Computed values

Task: estimate the HSE06-D3(BJ)//r2SCAN+rVV10 with a CCSD(T) cluster correction result for the reaction O-H* + BF3 → O-BF2* + HF (first ligand exchange) on α-cristobalite SiO$_{2}$(101) with a single-silanol density of 4.9 nm⁻² (1.63 nm² cell) (remark: r2SCAN+rVV10 missed its lab check on barriers).
Answer: E$_{a}$ (from the adsorbed state) 0.74 eV, saddle-point energy relative to the reactant asymptote 0.11 eV, activation barrier for the reverse reaction, starting from the adsorbed products 0.66 eV and overall E$_{a}$ (max. rise from any state to a later state, incl. desorption) 0.74 eV

Q: What does r2SCAN+rVV10 give for the reaction Ge-H* + WF6 → Ge-WF5* + HF (ligand exchange on a hydrogen-ended surface) on Ge(111), with one H on each top Ge atom (1.25 nm² cell) (remark: not checked against measurements)?
A: The activation barrier from the adsorbed state is 1.59 eV, the ΔE$_{TS}$ with reactants at infinite separation as reference is 1.34 eV, the E$_{a}$,rev (from adsorbed products) is 0.61 eV and the effective energy barrier including the desorption step (largest climb from any state to any later state) is 1.59 eV.